First-principles data

[r²SCAN] Ca2MgIn8 in P4/mmm: Ca 3d PDOS at EF (states/eV/Ca atom) = 0.38, In 5s PDOS at EF (states/eV/In atom) = 0.12, In 5p PDOS at EF (states/eV/In atom) = 0.36
[HSE06] CoAlF5 in C2/m: calculated minimum vertical gap between the valence and conduction bands = 5.19 eV
[r²SCAN] Ca3Sn2O7 in Cmc21: m*h,∥c = 7.2 m0, hole effective mass along the b axis = 9.5 m0, mh* (∥ a) = 16 m0
[r2SCAN+U] 6H-Ba3Cr2WO9 in P63/mmc: basal-plane hole effective mass = 5.9 m0
[r2SCAN+rVV10] InCmCl6 in C2: dNN(In–Cl) = 2.52 Å, dNN(Cm–Cl) = 2.71 Å
[r²SCAN] CaLaGe in P-62m: compression modulus = 48 GPa
[r2SCAN+U+rVV10] RbBiNiBr6 in P312: me* = 12.00 m0
[r²SCAN] Mg9In2Bi in P4/mmm: magnitude of the Bi quadrupole coupling constant = 37.7 MHz, highest ν_NQR(Bi) = 6.29 MHz
[r²SCAN] Sr2InN2 in Cmce: plasma energy ħω_p = 1.60 eV, √⟨v_F²⟩ = 2.27 ×10⁵ m/s, λ × ρ0 = 49.8 ×10⁻¹⁶ Ω m², minimum plasma energy ħω_p = 0.93 eV, Drude plasma energy (maximum over directions) = 2.12 eV, electrical resistivity times electron mean free path (ρ·λ) for transport along the best axis = 32.7 ×10⁻¹⁶ Ω m²
[r²SCAN] ScNiCuSi2 in I-4m2: DOS at the Fermi level = 0.36 per eV per atom
[r²SCAN] La2IrGa7 in P-4m2: ε2^inter(3 eV) = 15, ε2^inter(5 eV) = 8.9
[r²SCAN] CePt3Be2 in P6/mmm: Ce 5d PDOS at EF (states/eV/Ce atom) = 0.30, Ce 4f PDOS at EF (states/eV/Ce atom) = 0.90, Pt 5d PDOS at EF (states/eV/Pt atom) = 0.16
[r²SCAN] Sr5Sn4 in C2/m: optical reflectivity R at 450 nm = 49 %, optical reflectivity R at 550 nm = 47 %, optical reflectivity R at 633 nm = 46 %, optical reflectivity R at 650 nm = 46 %
[r²SCAN] Y4SbAsS2 in P2/m: ε2^inter(3 eV) = 7.5, ε2^inter(5 eV) = 7.1
[r²SCAN] NbMnFeGa in F-43m: ε2^inter(0.5 eV) = 55, ε2^inter(0.75 eV) = 44, ε2^inter(1 eV) = 35, ε2^inter(1.25 eV) = 25, ε2^inter(1.5 eV) = 20, ε2^inter(2 eV) = 20
[r²SCAN] Ba2Ga4AlGe3 in P-4m2: magnitude of the Al quadrupole coupling constant = 5.76 MHz, highest ν_NQR(Al) = 1.73 MHz
[r²SCAN] BaRh6Ga12 in R-3m: plasma energy ħω_p = 3.27 eV, √⟨v_F²⟩ = 5.03 ×10⁵ m/s, λ × ρ0 = 25.5 ×10⁻¹⁶ Ω m², minimum plasma energy ħω_p = 2.98 eV, Drude plasma energy (maximum over directions) = 3.40 eV, electrical resistivity times electron mean free path (ρ·λ) for transport along the best axis = 24.0 ×10⁻¹⁶ Ω m²
[r2SCAN+rVV10] Tl3YNp2Se6 in C2/m: Vzz(Y) = 0.88 ×10²¹ V/m², Y-site field-gradient asymmetry parameter = 0.35
[r2SCAN+rVV10] LiTl4Np3Te8 in R-3m: Np spin moment magnitude (with SOC) = 3.41 μB, total spin moment M_spin with spin–orbit coupling (SOC) = 9.81 μB per formula unit
[r2SCAN+U] FeAlO(PO4) in P21/c: Vzz(Fe) = 14.9 ×10²¹ V/m², Fe-site field-gradient asymmetry parameter = 0.37, Vzz(Al) = 1.27 ×10²¹ V/m², Al-site field-gradient asymmetry parameter = 0.49, magnitude of the Al quadrupole coupling constant = 4.52 MHz, highest ν_NQR(Al) = 1.30 MHz
[r²SCAN] CaAg2Zn4 in I4/mmm: ε2^inter(0.5 eV) = 92, ε2^inter(0.75 eV) = 53, ε2^inter(1 eV) = 52, ε2^inter(1.25 eV) = 25, ε2^inter(1.5 eV) = 18, ε2^inter(2 eV) = 12
[r²SCAN] YNi2Sn in P63/mmc: real part of the relative permittivity at 633 nm = -3.3, imaginary dielectric function ε2(633 nm) = 12
[r²SCAN] Au3In2Sb in Cmcm: density of states at the Fermi level with spin-orbit coupling = 0.32 per eV per atom
[r²SCAN] Ni3Pt4Si in I4/mmm: Vzz(Si) = -0.88 ×10²¹ V/m², Si-site field-gradient asymmetry parameter = 0.00
[r²SCAN] LaAu11Zn in C2/m: dNN(Au–Zn) = 2.63 Å, shortest Au–Au bond length = 2.76 Å, dNN(La–Au) = 3.28 Å
[r²SCAN] ZrPdZn2 in Pmmn: DOS at the Fermi level = 0.27 per eV per atom
[r²SCAN] ScGa in I41/amd: absorption cross section per particle volume (C_abs/V) for a small sphere immersed in water, 400 to 700 nm = 21 μm²/μm³, absorption cross section per particle volume (C_abs/V) for a small sphere immersed in water, 700 to 1350 nm = 5.6 μm²/μm³
[r²SCAN] La2PtO4 in I4/mmm: plasma energy ħω_p = 1.80 eV, √⟨v_F²⟩ = 3.17 ×10⁵ m/s, λ × ρ0 = 66.8 ×10⁻¹⁶ Ω m², minimum plasma energy ħω_p = 0.03 eV, Drude plasma energy (maximum over directions) = 2.21 eV, electrical resistivity times electron mean free path (ρ·λ) for transport along the best axis = 44.5 ×10⁻¹⁶ Ω m²
[r²SCAN] CsMgH3 in Pmmn: cell volume per atom = 17.3 A^3/atom
[HSE06] PdSnS4 in P2/m: calculated minimum vertical gap between the valence and conduction bands = 1.44 eV, calculated Eg^SOC = 0.88 eV, calculated lowest direct energy gap with spin–orbit effects = 1.44 eV
[r²SCAN] Ag2VO2(AsO4) in P-1: electron DOS mass mde = 6.9 m0, electron effective density of states (Nc) at 300 K = 4.5e+20 per cm³, energy of the next conduction band above the lowest one = 0.18 eV, effective mass of a hole (m*h) = 5.2 m0, DOS effective mass m*_DOS (holes) = 8.2 m0, effective density of states for holes at T = 300 K = 5.9e+20 per cm³
[r²SCAN] YMgPtZn in F-43m: CIELAB lightness = 74, a* (CIELAB colour) = 16, CIELAB b* = 22, CIELAB chroma C* = 27